hexagonal ordered SrGa1.5Al0.5 (P-6m2, no. 187); DFT (r2SCAN); spin polarisation of the current, negative for the minority spin: 0.00 %; lowest plasma frequency of any direction: 2.54 eV; highest plasma frequency of any direction: 4.10 eV; resistivity times mean free path: 22.2 10⁻¹⁶ Ω m²; resistivity times mean free path, along the best axis: 18.0 10⁻¹⁶ Ω m²; resistivity times mean free path, along the worst axis: 41.9 10⁻¹⁶ Ω m²
monoclinic NaAlTi3O8 (Cm, no. 8); DFT (r2SCAN); net moment: 0.0 μB per atom
monoclinic Sc3AsTe (P2_1/m, no. 11), (101) face; r2SCAN+rVV10; work function: 3.2 eV
W2C (Pbcn); the RPA on the rivals' mixture (on r2SCAN's orbitals); energy above the rivals' mixture by the RPA: 118 meV per atom
orthorhombic Mg2CdZn2Se5 (Imm2, no. 44), (010) face; DFT (r2SCAN); surface energy: 0.4 J/m²
AgZnGaSe3 (Cm); hybrid DFT (HSE06); energy of formation: -0.7 eV per atom
Mn12Os17 (I-43m); DFT (r2SCAN); net moment: 0.0 μB per atom
rhombohedral Dy3CrO6 (R-3, no. 148); r2SCAN+U (remark: 4f moments left out; the magnetic order is undecided); largest atomic moment: 2.52 μB; magnetisation: 0.00 T; lead of parallel spins over the best other order: 0.0 meV per magnetic atom
trigonal Tl4As2O7 (P-3m1, no. 164), (10-11) face; r2SCAN+rVV10; surface energy: 0.4 J/m²
rhombohedral Ca3IrO6 (R-3, no. 148); DFT (r2SCAN); net moment: 0.0 μB per atom
orthorhombic Sc4ZrN5 (Immm, no. 71); DFT (r2SCAN); phonon-limited resistivity at 300 K along the best direction in r2SCAN, with any correction for spin-orbit coupling: 13.34 μΩ cm
greenockite (cadmium monosulfide); r2SCAN+rVV10; density: 4.79 g/cm³; energy above competing phases: -396 meV/atom; cohesive energy: 2.98 eV/atom [experiment: density = 4.87 g/cm³, cohesive energy = 2.84 eV per atom (heats of formation)]